Calculated properties

Nb2SnC (C2/m)
functional: DFT (r2SCAN)
shortest Nb–C bond length: 2.19 Å
shortest Nb–Sn bond length: 2.97 Å

La4RhBr5 (C2/m)
functional: r2SCAN+rVV10
shortest La–Rh bond length: 2.72 Å
shortest La–Br bond length: 3.07 Å

CsAgCu2S2 (C2/m)
functional: r2SCAN+rVV10
shortest Cu–S bond length: 2.15 Å
shortest Ag–S bond length: 2.41 Å
shortest Cs–S bond length: 3.53 Å

SrPd2Ag10 (Fmmm)
functional: DFT (r2SCAN)
shortest Pd–Ag bond length: 2.73 Å
distance between nearest silver atoms: 2.75 Å
shortest Sr–Ag bond length: 3.32 Å

Ca3InAs2N (Immm)
functional: DFT (r2SCAN)
shortest In–N bond length: 2.21 Å
shortest Ca–N bond length: 2.30 Å
shortest Ca–As bond length: 3.00 Å

Y3Rh2PdSn3 (P-62m)
functional: DFT (r2SCAN)
shortest Pd–Sn bond length: 2.78 Å
shortest Rh–Sn bond length: 2.82 Å
shortest Y–Rh bond length: 2.99 Å

LaY2Cu2Al7 (R-3m)
functional: DFT (r2SCAN)
shortest Cu–Al bond length: 2.56 Å
distance between nearest aluminum atoms: 2.72 Å
shortest La–Cu bond length: 3.19 Å
shortest Y–Al bond length: 3.20 Å

CuCo4AlSe8 (F-43m)
functional: DFT (r2SCAN)
shortest Co–Se bond length: 2.36 Å
shortest Al–Se bond length: 2.40 Å
shortest Cu–Se bond length: 2.42 Å